DFT results

According to r2SCAN, Hf$_{2}$CrCo$_{3}$ in No. 166 has an intensity reflection coefficient at 450 nm of 58 %, an intensity reflection coefficient at 550 nm of 59 %, an intensity reflection coefficient at 633 nm of 61 % and an intensity reflection coefficient at 650 nm of 61 %. According to r2SCAN, Co2NiSi in I-4m2 has an intensity reflection coefficient at 450 nm of 58 %, an intensity reflection coefficient at 550 nm of 63 %, an intensity reflection coefficient at 633 nm of 60 % and an intensity reflection coefficient at 650 nm of 59 %. At the r2SCAN level, RhIr$_{3}$ in No. 139 shows an intensity reflection coefficient at 450 nm of 77 %, an intensity reflection coefficient at 550 nm of 76 %, an intensity reflection coefficient at 633 nm of 76 % and an intensity reflection coefficient at 650 nm of 77 %. At the r2SCAN level, BaAu$_{4}$Sn$_{12}$ in No. 204 shows an intensity reflection coefficient at 450 nm of 65 %, an intensity reflection coefficient at 550 nm of 67 %, an intensity reflection coefficient at 633 nm of 67 % and an intensity reflection coefficient at 650 nm of 67 %. According to r2SCAN, La4NiGa12 in Im-3m has an intensity reflection coefficient at 450 nm of 67 %, an intensity reflection coefficient at 550 nm of 70 %, an intensity reflection coefficient at 633 nm of 68 % and an intensity reflection coefficient at 650 nm of 68 %. According to r2SCAN+rVV10, rock-salt LaSe in Fm-3m has an intensity reflection coefficient at 450 nm of 18 %, an intensity reflection coefficient at 550 nm of 23 %, an intensity reflection coefficient at 633 nm of 37 % and an intensity reflection coefficient at 650 nm of 44 %. At the r2SCAN level, Ni$_{2}$Cu in No. 71 shows an intensity reflection coefficient at 450 nm of 62 %, an intensity reflection coefficient at 550 nm of 66 %, an intensity reflection coefficient at 633 nm of 70 % and an intensity reflection coefficient at 650 nm of 70 %. According to r2SCAN, ZrTiCS in No. 164 has an intensity reflection coefficient at 450 nm of 36 %, an intensity reflection coefficient at 550 nm of 44 %, an intensity reflection coefficient at 633 nm of 50 % and an intensity reflection coefficient at 650 nm of 50 %. At the r2SCAN level, SrLa2Sn9 in P4/mmm shows an intensity reflection coefficient at 450 nm of 69 %, an intensity reflection coefficient at 550 nm of 74 %, an intensity reflection coefficient at 633 nm of 77 % and an intensity reflection coefficient at 650 nm of 77 %. According to r2SCAN, Mg$_{5}$Rh$_{6}$Te in No. 65 has an intensity reflection coefficient at 450 nm of 53 %, an intensity reflection coefficient at 550 nm of 55 %, an intensity reflection coefficient at 633 nm of 56 % and an intensity reflection coefficient at 650 nm of 56 %. At the r2SCAN level, GeP3 in Pmm2 shows an intensity reflection coefficient at 450 nm of 59 %, an intensity reflection coefficient at 550 nm of 60 %, an intensity reflection coefficient at 633 nm of 58 % and an intensity reflection coefficient at 650 nm of 58 %. At the r2SCAN level, Rh$_{3}$AuGe$_{4}$ in No. 6 shows an intensity reflection coefficient at 450 nm of 51 %, an intensity reflection coefficient at 550 nm of 53 %, an intensity reflection coefficient at 633 nm of 52 % and an intensity reflection coefficient at 650 nm of 51 %. At the r2SCAN+rVV10 level, CaTeSe$_{2}$ in No. 123 shows an intensity reflection coefficient at 450 nm of 78 %, an intensity reflection coefficient at 550 nm of 95 %, an intensity reflection coefficient at 633 nm of 96 % and an intensity reflection coefficient at 650 nm of 96 %. According to r2SCAN, BaZn$_{2}$Al$_{3}$ in No. 191 has an intensity reflection coefficient at 450 nm of 68 %, an intensity reflection coefficient at 550 nm of 68 %, an intensity reflection coefficient at 633 nm of 66 % and an intensity reflection coefficient at 650 nm of 66 %. According to r2SCAN, BaY$_{4}$In$_{5}$ in No. 123 has an intensity reflection coefficient at 450 nm of 59 %, an intensity reflection coefficient at 550 nm of 59 %, an intensity reflection coefficient at 633 nm of 60 % and an intensity reflection coefficient at 650 nm of 60 %. According to r2SCAN, La$_{4}$Ni$_{3}$Ir in No. 25 has an intensity reflection coefficient at 450 nm of 55 %, an intensity reflection coefficient at 550 nm of 58 %, an intensity reflection coefficient at 633 nm of 57 % and an intensity reflection coefficient at 650 nm of 57 %.